Computed values

compound	symmetry	system	functional	remark	result
orthorhombic NiCo$_{2}$MnV$_{2}$Sb$_{3}$	Imm2	u: 3.0, double counting: fixed, bands: r2scan, kelvin: 600	r2SCAN+DMFT at 600 K with U = 3 eV and a fixed double counting	-	relative change in resistivity for a tenfold reduction in the assumed scattering rate 39 %; DMFT-calculated S²/ρ in the PM phase at 600 K 30.0 μW/(cm K²); paramagnetic-state electron thermal conductivity at 600 K from dynamical mean-field theory 1.9 W m-1 K-1
trigonal Sc$_{3}$Na$_{5}$Se$_{4}$	P$\bar{3}$m1	-	r2SCAN meta-GGA	-	B$_{0}$ 20 GPa
orthorhombic Ge$_{5}$Se$_{2}$	Cmmm	-	r2SCAN+rVV10	-	heat of formation -0.01 eV/atom
triclinic WVO$_{5}$	P$\bar{1}$	-	r2SCAN+U	-	mean atomic volume 11.0 Å³ per atom
orthorhombic Zn$_{2}$SrSb$_{2}$	Pnma	temperature: 300, bands: hse06, carriers: holes, doping: 19	strained cells' stresses (r2SCAN+rVV10)	-	input longitudinal modulus for the AMSET calculation 76 GPa
calcite-type chromium borate	-	temperature: 300	r2SCAN meta-GGA	without scattering by spins	lattice contribution to the thermal conductivity at 300 K, maximized over direction (Boltzmann equation, r2SCAN functional) 50.73 W m-1 K-1; isotropic average of the lattice thermal conductivity tensor at 300 K without isotopic disorder (phonon Boltzmann equation, r2SCAN meta-GGA) 50.08 W m-1 K-1; r2SCAN phonon thermal conductivity in the a direction at 300 K from Boltzmann transport theory 50.73 W m-1 K-1; phonon thermal conductivity along b at 300 K from r²SCAN Boltzmann transport calculations 50.73 W m-1 K-1; lattice contribution to the c-axis thermal conductivity at 300 K from Boltzmann transport theory at the r2SCAN level 45.48 W m-1 K-1
Mg2Zr4Pt4Sn5	R3m	-	r2SCAN meta-GGA	-	B$_{0}$ 109 GPa
tetragonal V$_{2}$Mg$_{7}$NaO$_{9}$F	P4/mmm	-	r2SCAN meta-GGA	-	total magnetic moment per atom 0.00 μ_B/atom
Ag2NiTeO5	P-1	-	r2SCAN+U	-	crystal density 6.55 g/cm3
hexagonal Ge$_{2}$Se$_{3}$	P6$_{3}$/mmc	-	vdW-DF-cx	-	mean atomic volume 22.1 Å³ per atom
monoclinic Cd$_{4}$GeTeS$_{5}$	Cc	(11$\bar{1}$) facet	r2SCAN meta-GGA	-	surface energy 0.37 J/m²
Ni3Ga4Ge4	P-43m	-	r2SCAN meta-GGA	-	G-modulus 52.6 GPa; elastic modulus (E) 135 GPa
rhombohedral Mg$_{2}$YCa$_{2}$ON$_{3}$	R3m	temperature: 300, grain: 20	Boltzmann equation in PET-MAD, on a structure that the potential relaxed and DFT didn't	-	MLIP-BTE ⟨κ$_{lat}$⟩ at 300 K 7.65 W m-1 K-1; lattice thermal conductivity (LTC) along the highest-LTC direction, MLFF-based BTE, 300 K 9.30 W m-1 K-1; lattice thermal conductivity along the least conductive direction at 300 K (BTE, machine-learned potential) 4.34 W m-1 K-1; ratio of maximum to minimum directional lattice thermal conductivity at 300 K from the Boltzmann transport equation with a machine learning interatomic potential 2.14; direction-averaged LTC in the isotopically pure limit at 300 K (MLP-based phonon BTE) 7.77 W m-1 K-1; average fractional linewidth Γ/ω at T = 300 K from the phonon BTE with an ML potential 1.82 %
hexagonal NbTi$_{3}$N$_{4}$	P6$_{3}$/mmc	-	r2SCAN meta-GGA	-	phonon-limited resistivity at 300 K along the most conductive direction (r2SCAN) 47.28 μΩ cm; ρ$_{max}$/ρ$_{min}$ over crystal directions in r2SCAN 1.15; r2SCAN electron-phonon resistivity at 77 K in the Ziman approximation 3.99 μΩ cm; phonon-limited (1/ρ)(dρ/dT) at T = 300 K from r2SCAN 0.433 % per K; τ$_{Drude}$ (300 K, r2SCAN) 5.1 fs; intraband plasma energy at the r2SCAN level 4.30 eV
cubic Pt$_{2}$Y$_{2}$O$_{7}$	Fd$\bar{3}$m	-	r2SCAN, Reuss's bound at 300 K	-	r2SCAN Reuss-averaged bulk modulus at 300 K 204.4 GPa
tetragonal BaNa$_{2}$O	P4/nmm	-	r2SCAN meta-GGA	-	heat of formation -1.35 eV/atom